Within optB88-vdW//r2SCAN+rVV10, the reaction TiCl4 → TiCl3* + Cl* at a full inhibitor layer of bis(dimethylamino)dimethylsilane (bound by SiMe2(NMe2)2 → SiC6H17N2* + ½ H2; 1.9 per nm²), less one molecule per cell, on clean (0001) surface of ruthenium (slab cell with a surface area of 1.57 nm²) (remark: not checked against measurements) is found to have a ΔE‡ relative to the separated reactants of -2.90 eV, an E_a from the adsorbed state of 0.15 eV, a ΔE_TS = E_TS(with inhibitor) − E_TS(without inhibitor), best site on each surface of -0.22 eV and a reaction energy from the separated reactants to the adsorbed products of -3.12 eV.

Within DFT-LDA, polar orthorhombic (Pca21) HfO2 with Gd on 3.12% of the cation sites and Nb on 3.12% of the cation sites (stress-free, one quasi-random Hf30GdNbO64 cell, lowest unconstrained path found for polarization reversal in 32 formula units) (remark: not checked against measurements) is found to have a transition-state energy for polarization switching, relative to the initial polar state of 57.2 meV per formula unit.